First-principles data

The reaction PCl3 → PCl2* + Cl* (opening one of the surface's Si-Ge bonds) on 2×1 reconstruction of the Si$_{0.5}$Ge$_{0.5}$ (100) surface terminated with one hydrogen per dimerized atom (1.22 nm² slab cell, gas phase at 10 Pa) was studied in transition-state theory on r2SCAN+rVV10 (remark: this method missed its lab check on sticking probabilities; a lower path may exist; one random arrangement of the alloy; with estimated vibrations), where its log10 A (s⁻¹), reaction from the adsorbed state, 250 °C equals 11.7 and its log10 k$_{fwd}$ (k$_{fwd}$ in s⁻¹, adsorbed reactant) at 250 °C equals -0.9.
The reaction [C2H3O2]* + Mo(NtBu)2(NMe2)2 → NMe2* + [C2H3O2]Mo(NtBu)2(NMe2) (Mo(NtBu)2(NMe2)2 = bis(tert-butylimido)bis(dimethylamido)molybdenum) at a full inhibitor layer of acetic acid (bound by AcOH + OH* → C2H3O2* + H2O; 3.4 per nm²), less one molecule per cell, on amorphous SiO2 with 4.1 OH per nm² (1.45 nm² cell, gas at 10 Pa) was studied in transition-state theory on r2SCAN+rVV10 (remark: not checked against measurements; an unconfirmed saddle; one patch of a glass that a learned potential made; the slab has a lower form; with estimated vibrations), where its log10 A (s⁻¹), reaction from the adsorbed state, 250 °C equals 12.4 and its log10 k$_{fwd}$ (k$_{fwd}$ in s⁻¹, adsorbed reactant) at 250 °C equals 3.6.
The reaction Hf(OtBu)4 → Hf(OtBu)3* + OtBu* (Hf(OtBu)4 = tetrakis(tert-butoxo)hafnium) at a full inhibitor layer of acetic acid (bound by AcOH → C2H3O2* + ½ H2; 7.6 per nm²) on clean (0001) surface of ruthenium (1.57 nm² slab cell, gas phase at 10 Pa) was studied in transition-state theory on r2SCAN+rVV10 (remark: not checked against measurements; a surface atom is drawn up, over an unknown barrier; from a constrained structure, not a true saddle; the inhibitors move aside, over an unknown barrier; with estimated vibrations), where its log10 A (s⁻¹), reaction from the adsorbed state, 250 °C equals 11.8 and its log10 k$_{fwd}$ (k$_{fwd}$ in s⁻¹, adsorbed reactant) at 250 °C equals -58.1.
Within transition-state theory on r2SCAN+rVV10, the reaction [C2H5S]* + HfCp(NMe2)3 → NMe2* + [C2H5S]Hf(C5H5)(NMe2)2 (HfCp(NMe2)3 = (cyclopentadienyl)tris(dimethylamido)hafnium) at a full inhibitor layer of ethanethiol (bound by EtSH → C2H5S* + ½ H2; 6.1 per nm²), less one molecule per cell, on clean (110) surface of tungsten (1.48 nm² slab cell, gas phase at 10 Pa) (remark: not checked against measurements; from a constrained structure, not a true saddle; with estimated vibrations) is found to have a log10 A (s⁻¹), reaction from the adsorbed state, 250 °C of 8.2 and a log10 k$_{fwd}$ (k$_{fwd}$ in s⁻¹, adsorbed reactant) at 250 °C of -14.0.
The reaction O-H* + MoOF4 → O-MoF4(OH)* on model native oxide of Cu: Cu$_2$O(100), bridging OH coverage 5.6 per nm² (1.43 nm² slab cell, gas phase at 10 Pa) was studied in transition-state theory on r2SCAN+rVV10 (remark: this method missed its lab check on sticking probabilities; an electron probably moves on adsorption; with estimated vibrations), where its log10 A (s⁻¹), reaction from the adsorbed state, 250 °C equals 13.0 and its log10 k$_{fwd}$ (k$_{fwd}$ in s⁻¹, adsorbed reactant) at 250 °C equals 2.3.
Within transition-state theory on r2SCAN+rVV10, the reaction Mo(NtBu)2(NMe2)2 → Mo(NtBu)(NMe2)2* + NtBu* (Mo(NtBu)2(NMe2)2 = bis(tert-butylimido)bis(dimethylamido)molybdenum) at a full inhibitor layer of ethanol (bound by EtOH → C2H5O* + ½ H2; 5.9 per nm²), less one molecule per cell, on bare Mo(110) (1.54 nm² cell, gas at 10 Pa) (remark: not checked against measurements; a higher saddle may lie on the way; a lower path may exist; from a constrained structure, not a true saddle; the reference layer relaxed to a lower form; with estimated vibrations) is found to have a log10 A (s⁻¹), reaction from the adsorbed state, 250 °C of 9.5 and a log10 k$_{fwd}$ (k$_{fwd}$ in s⁻¹, adsorbed reactant) at 250 °C of -28.6.
Within transition-state theory on r2SCAN+rVV10, the reaction MoOF4 → MoOF4* (between the inhibitors) at a full inhibitor layer of butanethiol (bound by BuSH → C4H9S* + ½ H2; 5.6 per nm²), less one molecule per cell, on bare (100) face of TiN (1.78 nm² slab cell, gas phase at 10 Pa) (remark: not checked against measurements; from a constrained structure, not a true saddle; the adsorbed precursor is ionized, so this holds only at about one per cell; the reference layer relaxed to a lower form; the top may be a constrained point on the way into the layer; with estimated vibrations) is found to have a log10 A (s⁻¹), reaction from the adsorbed state, 400 °C of 12.2 and a log10 k$_{fwd}$ (k$_{fwd}$ in s⁻¹, adsorbed reactant) at 400 °C of 8.8.
Within transition-state theory on r2SCAN+rVV10, the reaction [C6H6N]* + Ru(EtCp)2 → EtCp* + [C6H6N]Ru(EtCp) (Ru(EtCp)2 = bis(ethylcyclopentadienyl)ruthenium) at a full inhibitor layer of aniline (bound by aniline + OH* → C6H6N* + H2O; 4.2 per nm²) on a-HfO$_2$ with a surface OH coverage of 6.7 per nm² (1.19 nm² slab cell, gas phase at 10 Pa) (remark: not checked against measurements; from a constrained structure, not a true saddle; one patch of a glass that a learned potential made; with estimated vibrations) is found to have a log10 A (s⁻¹), reaction from the adsorbed state, 250 °C of 12.5 and a log10 k$_{fwd}$ (k$_{fwd}$ in s⁻¹, adsorbed reactant) at 250 °C of -42.7.
Within transition-state theory on r2SCAN+rVV10, the reaction SiH3Me → SiH2Me* + H* (SiH3Me = methylsilane) on Ge(100)-(2×1), with one H on each dimer atom (1.28 nm² cell, gas at 10 Pa) (remark: this method missed its lab check on sticking probabilities; with estimated vibrations) is found to have a log10 A (s⁻¹), reaction from the adsorbed state, 250 °C of 12.7 and a log10 k$_{fwd}$ (k$_{fwd}$ in s⁻¹, adsorbed reactant) at 250 °C of -5.2.
The reaction N-H* + Ru(cymene)(chd) → N-Ru(chd)(cymene·H)* (Ru(cymene)(chd) = (1,3-cyclohexadiene)(p-cymene)ruthenium) on amorphous Si3N4 with 4.3 NH2 and 4.3 NH per nm² (1.16 nm² cell, gas at 10 Pa) was studied in transition-state theory on r2SCAN+rVV10 (remark: this method missed its lab check on sticking probabilities; a lower path may exist; crowded by its periodic images; its edge-sharing tetrahedra may be unusually reactive; one patch of a glass that a learned potential made; the saddle may be that of another motion; the slab has a lower form; with estimated vibrations), where its log10 A (s⁻¹), reaction from the adsorbed state, 250 °C equals 13.6 and its log10 k$_{fwd}$ (k$_{fwd}$ in s⁻¹, adsorbed reactant) at 250 °C equals -2.8.
The reaction Ru(EtCp)2 → Ru(EtCp)* + EtCp* (Ru(EtCp)2 = bis(ethylcyclopentadienyl)ruthenium) at a full inhibitor layer of 3-hexyne (bound by hexyne → C6H9* + ½ H2; 3.4 per nm²) on clean (0001) surface of cobalt (1.47 nm² slab cell, gas phase at 10 Pa) was studied in transition-state theory on r2SCAN+rVV10 (remark: not checked against measurements; a surface atom is drawn up, over an unknown barrier; from a constrained structure, not a true saddle; with estimated vibrations), where its log10 A (s⁻¹), reaction from the adsorbed state, 250 °C equals 13.1 and its log10 k$_{fwd}$ (k$_{fwd}$ in s⁻¹, adsorbed reactant) at 250 °C equals -46.4.
Within transition-state theory on r2SCAN+rVV10, the reaction Hf(NMe2)4 → Hf(NMe2)3* + NMe2* (Hf(NMe2)4 = tetrakis(dimethylamido)hafnium) at a full inhibitor layer of ethanol (bound by EtOH → C2H5O* + ½ H2; 4.7 per nm²), less one molecule per cell, on clean (111) surface of copper (1.48 nm² slab cell, gas phase at 10 Pa) (remark: not checked against measurements; an unconfirmed saddle; the inhibitors move aside, over an unknown barrier; with estimated vibrations) is found to have a log10 A (s⁻¹), reaction from the adsorbed state, 250 °C of 13.1 and a log10 k$_{fwd}$ (k$_{fwd}$ in s⁻¹, adsorbed reactant) at 250 °C of 4.4.